compound	symmetry	functional	result
Ge₃MoSi₃W₂	C2	PBE	mean distance from Si to its 10 nearest neighbours 2.688 Å; mean distance from Ge to its 10 nearest neighbours 2.691 Å
Ge₂Ni₃Si₃Ti₄	C2	PBEsol	mean distance from Si to its 10 nearest neighbours 2.636 Å; mean distance from Ni to its 10 nearest neighbours 2.611 Å